Calculated properties

diamond cubic Si [Fd-3m], Au on Si's site next to B on Si's site, charge 0, spin 1, about C1 symmetry, nucleus: Si with 3 Si at 2.34 to 2.38 Å and 1 Au at 2.48 Å, 4.06 Å from the atom with the most spin
functional: PBEsol on HSE06 geometries
remark: the ground state is unsure
integrated spin magnetization in the atom's Voronoi volume: 0.163 electrons

amorphous SiO₂ surface with an OH density of 4.1 nm⁻², reaction O-[C5H13O2Si]* + HfCp2Me2 → O-Hf(C5H5)2Me* + [C5H13O2Si]Me (HfCp2Me2 = bis(cyclopentadienyl)dimethylhafnium) at a full inhibitor layer of trimethoxy(propyl)silane (bound by Si(nPr)(OMe)3 + H* → SiC5H13O2* + CH4O; 2.8 per nm²), less one molecule per cell,, supercell area 1.45 nm², p_gas = 10 Pa
functional: transition-state theory on r2SCAN+rVV10
remark: not checked against measurements; a higher saddle may lie on the way; from a constrained structure, not a true saddle; one patch of a glass that a learned potential made; the slab has a lower form; with estimated vibrations
log10 of the net rate per site in s⁻¹ at 150 °C, ignoring competing reactions: -22.4
log10 of the net rate per site in s⁻¹ at 250 °C, ignoring competing reactions: -18.7
log10 of the net rate per site in s⁻¹ at 350 °C, ignoring competing reactions: -16.2

GaAs(110) (clean surface), C atom (bonded to 2 H, C and S) of intact adsorbed EtSH, θ = 0.74 nm⁻²
functional: r2SCAN ΔSCF on r2SCAN+rVV10 geometries
remark: not checked against measurements
initial-state part of the C 1s shift (relative to C bonded to 2 H, C and S in gaseous EtSH): 1.13 eV

InGaZnO₄ in a low-density amorphous state at 5.24 g/cm³, In atom (bonded to 6 O; to 5 O without the defect; 3.13 Å from the defect) at interstitial H (charge -1; as a hydroxyl; nearest metals Ga at 2.5 Å, In at 2.6 Å, In at 2.8 Å, In at 2.8 Å and In at 3.1 Å)
functional: LAK on r2SCAN geometries
remark: such values missed their lab check, which had only other elements; a learned potential made the glass; metals trap two of the electrons, and in HSE06 such forms are almost never as stable as charge +1
QCC C_Q for In-115: 215 MHz